- a-InGaZnO4 (low density, 4.75 g/cc), In atom (neighbours O at 2.09, 2.09, 2.14, 2.16 and 2.52 Å; nearest metal Ga at 3.12 Å; 2.36 Å from the defect) at an O vacancy holding one H (charge 0; as H on metal; the missing O was bonded to 2 In and 1 Ga; nearest metals Ga at 1.8 Å, In at 2.2 Å, In at 2.4 Å, Ga at 3.3 Å and Zn at 3.3 Å): HSE06 on r²SCAN geometries (remark: not checked against measurements; a learned potential made the glass; it may ionize in a larger cell; this method's Ga and In couplings were 30 to 70% too small in two measured radicals; the isotropic part lacks core polarization; this form is never the stable one in HSE06) isotropic ¹¹⁵In hyperfine coupling 898 MHz, principal ¹¹⁵In hyperfine value (smallest in size) 883 MHz, principal ¹¹⁵In hyperfine value (middle in size) 885 MHz, principal ¹¹⁵In hyperfine value (largest in size) 926 MHz